Calculated properties

At the PBEsol level, ZnOsF6 in P3 shows an enthalpy of formation of -1.79 eV per atom.

At the LAK level, K3Au3As2 in R-3m shows an enthalpy of formation of -0.64 eV per atom.

At the HSE06 level, Ag2Fe2Rh8Al3Ga in I4/mmm (remark: doubtful: it includes the strain energy of another functional's geometry) shows an enthalpy of formation of -0.69 eV per atom.

At the PBEsol level, CaCu2Si in R-3m shows an enthalpy of formation of -0.32 eV per atom.

According to LDA, Hf3ZrSe5Te3 in Cm has an enthalpy of formation of -1.14 eV per atom.

At the rev-vdW-DF2 level, SrCa2In2Ge in Cmcm (remark: doubtful: it includes the strain energy of another functional's geometry) shows an enthalpy of formation of -0.51 eV per atom.

According to MS1, ZrSnPtSe5S in Cm (remark: doubtful: it includes the strain energy of another functional's geometry) has an enthalpy of formation of -0.70 eV per atom.

At the PET-MAD-S 1.6 (machine-learned potential) level, In2Al8N8SbAs in P-4 shows an enthalpy of formation of -0.81 eV per atom.

At the HSE06 level, Au7CdInGa2 in C2 shows an enthalpy of formation of -0.15 eV per atom.

At the PET-OMat-S (machine-learned potential) level, Ga3BN2P2 in P3m1 shows an enthalpy of formation of -0.26 eV per atom.

According to HSE06, La4Se7S in P1 has an enthalpy of formation of -1.99 eV per atom.

According to r2SCAN+rVV10, La3FeAl3Si2 in P-62m has an enthalpy of formation of -0.50 eV per atom.

According to revTPSS, CuAgSn8 in C222 (remark: doubtful: it includes the strain energy of another functional's geometry) has an enthalpy of formation of -0.07 eV per atom.

According to r²SCAN, Sc3NiPtCu3 in P-62c has an enthalpy of formation of -0.48 eV per atom.

At the r2SCAN+rVV10 level, Cu2CrS4 in P-42m shows an enthalpy of formation of -0.49 eV per atom.

According to HSE06, Zn2Ge2P3As in C2 has an enthalpy of formation of -0.26 eV per atom.

At the HSE06 level, Ga2MnWO8 in Cmmm (remark: doubtful: it includes the strain energy of another functional's geometry) shows an enthalpy of formation of -1.87 eV per atom.

At the r²SCAN level, Ag4Cd2SiGeS8 in Pm shows an enthalpy of formation of -0.51 eV per atom.

According to PET-OMAD-S (machine-learned potential), Hf8Al3GaS2 in P1 (remark: doubtful: it relaxed to a cell whose proportions differ from the given one's by over 8%) has an enthalpy of formation of -0.71 eV per atom.

At the r²SCAN level, La2Co3Ir in R-3m shows an enthalpy of formation of -0.08 eV per atom.

At the HSE06+D3(BJ) level, a free-standing 2D crystal of VSnPtSe6 in Cm (layer number N = 1) (remark: doubtful: it includes the strain energy of another functional's geometry) shows an enthalpy of formation of -0.39 eV per atom.

According to optPBE-vdW, BaSrMg4Ti4O14 in Cm (remark: doubtful: it includes the strain energy of another functional's geometry) has an enthalpy of formation of -3.15 eV per atom.

At the PBEsol level, Mg2Co2Ge in P4/mbm shows an enthalpy of formation of -0.16 eV per atom.

According to MACE-MPA-0 (machine-learned potential), Y3LuN2Bi2 in Imma has an enthalpy of formation of -1.28 eV per atom.

According to HSE06, Nb3N2 in R-3c (remark: doubtful: it includes the strain energy of another functional's geometry) has an enthalpy of formation of -1.11 eV per atom.

According to PBEsol, IrAu2Zn6 in C2/m has an enthalpy of formation of -0.22 eV per atom.

At the PET-OMAD-S (machine-learned potential) level, BaMgCu2Si2 in P-3m1 shows an enthalpy of formation of -0.29 eV per atom.

According to PBEsol, Ta4NiPt3Si4 in P-43m has an enthalpy of formation of -0.36 eV per atom.

According to optB88-vdW, Cs5CuSb2 in R-3m has an enthalpy of formation of -0.56 eV per atom.

According to LDA, Ti3ZnAl in Cmcm (remark: doubtful: it includes the strain energy of another functional's geometry) has an enthalpy of formation of -0.27 eV per atom.

At the PBEsol level, TaNb3Ru2 in Amm2 shows an enthalpy of formation of -0.20 eV per atom.

According to r2SCAN+rVV10, Nb2Au in P4/nmm has an enthalpy of formation of -0.14 eV per atom.